First-principles data

Ga₂SiTe (I-42d) was studied in r2SCAN meta-GGA, where its electronic contribution to the dielectric constant from r2SCAN equals 12.21.

Within r2SCAN meta-GGA, LaNiAl₆ (103) (P4/mmm) (no spin) is found to have an E_surf of 1.3 J m-2.

ScZr₄N (110) (C2/c) was studied in r2SCAN meta-GGA, where its E_surf equals 1.8 J m-2.

Within r2SCAN meta-GGA, Ta₃O₂ (Aem2) is found to have an atomic volume of 14 Å^3/atom.

UPt₄ (Imma) was studied in r2SCAN meta-GGA, where its magnetic moment per atom equals 0.0 μB/atom.

Within RPA, on RPBE's structures, ZrMoN (001) (P4/nmm) (sites: 1) is found to have a RPA adsorption energy of H of 0.61 eV, a RPA adsorption energy of OH of -0.62 eV and a RPA relative adsorption energy E_ad(H) − E_ad(OH) of 1.23 eV.

Within r2SCAN meta-GGA, Sc₂CuGa₃ (Pmm2) (remark: 71% if the elements aren't told apart) is found to have a Wulff area fraction of the main facet family of 47 %.

Ti₅Co₂Zn₄ (Pbam) was studied in r2SCAN meta-GGA, where its elongation of the equilibrium crystal shape equals 1, its flatness of the equilibrium crystal shape equals 1.025, its Wulff area fraction of the main facet family equals 14 %, its surface energy weighted by Wulff facet area fractions equals 2.04 J m-2, its formation energy of a 5 nm nanoparticle equals -0.079 eV/atom and its Wadell sphericity of the Wulff polyhedron equals 0.96.

Ca10Si3O12(SO4)3F2 (P-6) was studied in r2SCAN meta-GGA, where its volumetric mass density equals 3.14 g/cm³, its E_hull (compound itself excluded from the hull) equals 11 meV atom⁻¹ and its cohesive energy (E_coh) equals 5.69 eV/atom. In experiments on Ca10Si3O12(SO4)3F2 (fluorellestadite, P63/m), the density is 3.106 g/cm³ (calculated from X-ray cell).

cubic antiperovskite Mg₃SbN was studied in r2SCAN meta-GGA, where its incompressibility equals 86 GPa.

Sc₃As₂Se (105) (Immm) was studied in r2SCAN meta-GGA, where its WF equals 3.4 eV.

mullite-type Bi₂Ga₄O₉ (001) (on: anion) was studied in r2SCAN meta-GGA, where its adsorption energy of atomic hydrogen on a surface anion equals 0.00 eV.